DFT results

crystal, case, theory, remark, result
amorphous indium gallium oxide with an atomic In:Ga ratio of 1:2, "Ga atom (bonded to 4 O; to 6 O without the defect; 2.24 Å from the defect) at an O vacancy (charge +2; the missing O was bonded to 2 In and 1 Ga; nearest metals In at 2.1 Å, Ga at 2.2 Å, In at 2.5 Å, In at 2.9 Å and In at 3.1 Å)", r2SCAN, "not checked against measurements; a learned potential made the glass; includes a lasting rearrangement of the glass; without the cell's charged background, about 0.2 eV higher per unit of positive charge; with the core hole its sign may differ", "initial-state Ga 1s binding energy relative to the average for gallium in the defect-free film 0.21 eV; Ga 1s binding energy shift without final-state effects, relative to the same atom in the absence of the defect 0.49 eV"
amorphous gallium zinc oxide with an atomic Ga:Zn ratio of 2:1, "Ga atom (bonded to 4 O; 3.63 Å from the defect) at interstitial H (charge -1; as a hydroxyl; nearest metals Ga at 2.4 Å, Ga at 2.4 Å, Ga at 2.6 Å, Ga at 2.9 Å and Ga at 3.0 Å)", r2SCAN, "not checked against measurements; a learned potential made the glass; metals trap two of the electrons; includes a lasting rearrangement of the glass; without the cell's charged background, about 0.2 eV higher per unit of positive charge; with the core hole its sign may differ", "initial-state Ga 1s binding energy relative to the average for gallium in the defect-free film -0.18 eV; Ga 1s binding energy shift without final-state effects, relative to the same atom in the absence of the defect -0.10 eV"
amorphous indium gallium oxide with an atomic In:Ga ratio of 1:5, "Ga atom (bonded to 4 O; 3.14 Å from the defect) at an O vacancy with one H 4.1 Å away (charge +1; as H on metal; the missing O was bonded to 3 Ga; the metals nearest to the vacant site are Ga at 2.2 Å, Ga at 2.6 Å, Ga at 2.9 Å, Ga at 3.1 Å and Ga at 3.1 Å)", r2SCAN, "not checked against measurements; a learned potential made the glass; without the cell's charged background, about 0.2 eV higher per unit of positive charge; with the core hole its sign may differ", "initial-state Ga 1s binding energy relative to the average for gallium in the defect-free film 0.96 eV; Ga 1s binding energy shift without final-state effects, relative to the same atom in the absence of the defect 0.41 eV"
amorphous gallium zinc oxide with an atomic Ga:Zn ratio of 5:1, "Ga atom (bonded to 4 O; 2.75 Å from the defect) (the higher in shift of 2 such) at interstitial H (charge -1; as a hydroxyl; nearest metals Zn at 2.2 Å, Ga at 2.6 Å, Ga at 2.7 Å, Ga at 2.8 Å and Ga at 2.9 Å)", r2SCAN, "not checked against measurements; a learned potential made the glass; metals trap two of the electrons; includes a lasting rearrangement of the glass; without the cell's charged background, about 0.2 eV higher per unit of positive charge; with the core hole its sign may differ", "initial-state Ga 1s binding energy relative to the average for gallium in the defect-free film -0.09 eV; Ga 1s binding energy shift without final-state effects, relative to the same atom in the absence of the defect -0.32 eV"
amorphous-phase Ga2O3, "Ga atom (bonded to 4 O; 2.50 Å from the defect) at interstitial H (charge +1; as a hydroxyl; nearest metals Ga at 2.4 Å, Ga at 2.4 Å, Ga at 2.5 Å, Ga at 2.5 Å and Ga at 2.6 Å)", r2SCAN, "not checked against measurements; a learned potential made the glass; without the cell's charged background, about 0.2 eV higher per unit of positive charge; with the core hole its sign may differ", "initial-state Ga 1s binding energy relative to the average for gallium in the defect-free film -0.08 eV; Ga 1s binding energy shift without final-state effects, relative to the same atom in the absence of the defect 0.17 eV"
amorphous gallium zinc oxide with an atomic Ga:Zn ratio of 1:1, "Ga atom (bonded to 4 O and 1 H; to 5 O without the defect; 2.06 Å from the defect) at an O vacancy holding one H (charge +1; as H on metal; the missing O was bonded to 1 Ga and 3 Zn; nearest metals Zn at 1.7 Å, Zn at 2.0 Å, Ga at 2.1 Å, Zn at 2.9 Å and Ga at 3.4 Å)", r2SCAN, "not checked against measurements; a learned potential made the glass; without the cell's charged background, about 0.2 eV higher per unit of positive charge; with the core hole its sign may differ", "initial-state Ga 1s binding energy relative to the average for gallium in the defect-free film 0.14 eV; Ga 1s binding energy shift without final-state effects, relative to the same atom in the absence of the defect 0.60 eV"
amorphous In-Ga-Zn oxide (In:Ga:Zn = 3:2:1), "Ga atom (neighbours O at 1.81, 1.81, 1.86 and 1.94 Å; nearest metal Zn at 3.11 Å; 3.5 Å from the defect) at an O vacancy (charge +2; the missing O was bonded to 1 In and 2 Ga; nearest metals In at 1.9 Å, Ga at 2.2 Å, Ga at 2.7 Å, Ga at 3.4 Å and Ga at 3.5 Å)", r2SCAN, "not checked against measurements; a learned potential made the glass; includes a lasting rearrangement of the glass; without the cell's charged background, about 0.2 eV higher per unit of positive charge; with the core hole its sign may differ", "initial-state Ga 1s binding energy relative to the average for gallium in the defect-free film -0.70 eV; Ga 1s binding energy shift without final-state effects, relative to the same atom in the absence of the defect -0.59 eV"
amorphous phase of InGaZnO4 (270 K/ps quench), "Ga atom (bonded to 5 O; 3.55 Å from the defect) at interstitial H (charge +1; as a hydroxyl; nearest metals Ga at 2.4 Å, Zn at 2.5 Å, Ga at 3.2 Å, Ga at 3.3 Å and In at 3.4 Å)", r2SCAN, "not checked against measurements; a learned potential made the glass; without the cell's charged background, about 0.2 eV higher per unit of positive charge; with the core hole its sign may differ", "initial-state Ga 1s binding energy relative to the average for gallium in the defect-free film 0.64 eV; Ga 1s binding energy shift without final-state effects, relative to the same atom in the absence of the defect 0.06 eV"
amorphous In-Ga-Zn-O (In:Ga:Zn = 1:3:2), "Ga atom (neighbours O at 1.85, 1.85, 1.85 and 1.87 Å; nearest metal Zn at 3.10 Å; 3.13 Å from the defect) at interstitial H (charge +1; as a hydroxyl; nearest metals Ga at 2.4 Å, Zn at 2.6 Å, In at 3.0 Å, Ga at 3.1 Å and Zn at 3.3 Å)", r2SCAN, "not checked against measurements; a learned potential made the glass; without the cell's charged background, about 0.2 eV higher per unit of positive charge; with the core hole its sign may differ", "initial-state Ga 1s binding energy relative to the average for gallium in the defect-free film 0.35 eV; Ga 1s binding energy shift without final-state effects, relative to the same atom in the absence of the defect 0.60 eV"
amorphous In-Ga-Zn oxide (In:Ga:Zn = 1:3:6), "Ga atom (bonded to 4 O; 3.49 Å from the defect) at an O vacancy holding one H (charge +1; as H on metal; the missing O was bonded to 2 Ga and 2 Zn; nearest metals Zn at 1.8 Å, Ga at 1.9 Å, Ga at 2.4 Å, Zn at 2.4 Å and Ga at 3.5 Å)", r2SCAN, "not checked against measurements; a learned potential made the glass; without the cell's charged background, about 0.2 eV higher per unit of positive charge; with the core hole its sign may differ", "initial-state Ga 1s binding energy relative to the average for gallium in the defect-free film 0.18 eV; Ga 1s binding energy shift without final-state effects, relative to the same atom in the absence of the defect 0.02 eV"
amorphous gallium zinc oxide with an atomic Ga:Zn ratio of 1:2, "Ga atom (neighbours O at 1.81, 1.84, 1.87 and 1.88 Å; nearest metal Zn at 2.68 Å), undefected host, quenched structure no. 6", r2SCAN, not checked against measurements; a learned potential made the glass, initial-state Ga 1s binding energy relative to the average for gallium in the defect-free film 0.14 eV
amorphous In-Ga-Zn-O (In:Ga:Zn = 1:1:4), "Ga atom (neighbours O at 1.84, 1.85 and 1.87 Å; H at 1.64 Å; nearest metal Zn at 2.98 Å; 1.64 Å from the defect) at an O vacancy holding one H (charge +1; as H on metal; the missing O was bonded to 1 In, 1 Ga and 2 Zn; nearest metals Ga at 1.8 Å, Zn at 2.0 Å, In at 2.5 Å, Zn at 2.6 Å and Ga at 3.2 Å)", r2SCAN, "not checked against measurements; a learned potential made the glass; without the cell's charged background, about 0.2 eV higher per unit of positive charge; with the core hole its sign may differ", "initial-state Ga 1s binding energy relative to the average for gallium in the defect-free film 0.61 eV; Ga 1s binding energy shift without final-state effects, relative to the same atom in the absence of the defect 0.52 eV"